Sc6AsP2Sb3 in C2/m
functional: r²SCAN+SOC
density of states within about 0.4 eV of the Fermi level: 0.198 states/eV per atom
energy of mixing from Sc2AsSb and Sc2PSb in the R-3m structure: 1.732 meV/atom

ScPtPdNi in Pmmm, orthorhombic
functional: r²SCAN
density of states within about 0.4 eV of the Fermi level: 0.602 states/eV per atom
spin polarisation near the Fermi level: -53.13 %
largest spin moment on one atom: 0.542 μB